Calculations on V_{O}⁰ in weberite-type Gd₃NbO₇ (space group Cmcm, orthorhombic) (site 16h at 0.2 0.38 0.53, O-rich) with r2SCAN meta-GGA yield a defect formation energy of 5.61 eV.
With r2SCAN meta-GGA, we obtain for V_{Be}⁰ in Be1 Te1 (space group F4̄3m, cubic) (Be-rich) a defect formation energy of 2.52 eV.
Calculations on V_{Ge}⁰ in Ge2 Hf3 (space group P4/mbm, tetragonal) (Ge-rich) with r2SCAN meta-GGA yield a defect formation energy of 3.43 eV.
With r2SCAN meta-GGA, we obtain for V_{Ge}⁰ in Ba3 Ge1 O5 (space group I4/mcm, tetragonal) (Ge-rich) a defect formation energy of 9.27 eV.
Calculations on V_{F}⁰ in Cs1 F7 H1 I1 (space group P1̄, triclinic) (site 2i at 0.47 0.31 0.66, F-rich) with r2SCAN meta-GGA yield a defect formation energy of 3.40 eV.
Calculations on V_{As}⁰ in α-GaAsO₄ (As-rich) with r2SCAN meta-GGA yield a defect formation energy of 9.13 eV.
Calculations on a neutral O vacancy in Ba4BiInO8 (space group Cmmm) (site 8o at 0.25 0 0.24, O-rich) with r2SCAN meta-GGA yield a defect formation energy of 2.55 eV.
Calculations on V_{F}⁰ in F4 Sc1 Tl1 (space group C2/c, monoclinic) (site 8f at 0.11 0.38 0.93, F-rich) with r2SCAN meta-GGA yield a defect formation energy of 5.82 eV.
Calculations on V_{Si}⁰ in Si1 Ta2 (space group I4/mcm, tetragonal) (Si-rich) with r2SCAN meta-GGA yield a defect formation energy of 3.64 eV.
Calculations on V_{S}⁰ in In1 S1 Sb1 (space group C2/m, monoclinic) (S-rich) with r²SCAN+rVV10 yield a defect formation energy of 2.55 eV.
With r2SCAN meta-GGA, we obtain for a neutral Ga vacancy in Sr4Ga2O7 (space group P21/c) (site 4e at 0.07 0.57 0.71, Ga-rich) a defect formation energy of 7.02 eV.
With r²SCAN+U, we obtain for Vac_{O}⁰ in O9 Sr1 V4 (space group P4/n, tetragonal) (site 8g at 0.01 0.67 0.42, O-rich) a defect formation energy of 4.29 eV.
With r2SCAN meta-GGA, we obtain for V_{Al}⁰ in ordered Ga₀.₅Al₁.₅O₃ (space group P1̄, triclinic) (site 2i at 0.2 0.7 0.18, Al-rich) a defect formation energy of 12.63 eV.
Calculations on a neutral Ni vacancy in LaNi2B2C (space group I4/mmm) (Ni-rich) with r2SCAN meta-GGA yield a defect formation energy of 1.44 eV.
Calculations on V_{Zn}⁰ in Al1 N1 O1 Zn1 (space group Pmc2₁, orthorhombic) (Zn-rich) with r2SCAN meta-GGA yield a defect formation energy of 4.22 eV.
With r²SCAN+U, we obtain for Vac_{O}⁰ in O13 V6 (space group C2/m, monoclinic) (site 4i at 0.11 0 0.8, O-rich) a defect formation energy of 2.54 eV.
With r²SCAN+rVV10, we obtain for V_{Na}⁰ in Na₄CP₂O₇·2H₂O (space group P4̄, tetragonal) (site 4h at 0.03 0.3 0.14, Na-rich) a defect formation energy of 4.32 eV.
Calculations on a neutral B vacancy in r-BS (space group R-3m) (B-rich) with r²SCAN+rVV10 yield a defect formation energy of 2.51 eV.
With r2SCAN meta-GGA, we obtain for V_{Sb}⁰ in Ba2 Mn3 O2 Sb2 (space group I4/mmm, tetragonal) (Sb-rich) a defect formation energy of 2.98 eV.
Calculations on V_{Sn}⁰ in Cu3 Sn1 (space group Cmcm, orthorhombic) (site 4c at 0 0.92 0.25, Sn-rich) with r2SCAN meta-GGA (remark: ends as Cu on Sn's site beside a vacancy of Cu) yield a defect formation energy of 0.77 eV.
Calculations on V_{La}⁰ in La1 O1 S1 (space group Cmce, orthorhombic) (La-rich) with r2SCAN meta-GGA yield a defect formation energy of 8.89 eV.
With r2SCAN meta-GGA, we obtain for V_{Si}⁰ in Ga1 Rh4 Si3 Y2 (space group P4̄m2, tetragonal) (site 1d at 0 0 0.5, Si-rich) a defect formation energy of 1.77 eV.
Calculations on V_{S}⁰ in Cd1 Hg2 S3 (space group Cc, monoclinic) (site 4a at 0.38 0.25 0.62, S-rich) with r²SCAN+rVV10 yield a defect formation energy of 1.59 eV.
With r2SCAN meta-GGA, we obtain for a neutral Pt vacancy in PtP2O7 (space group P21/c) (site 2a at 0 0 0, Pt-rich) a defect formation energy of 8.46 eV.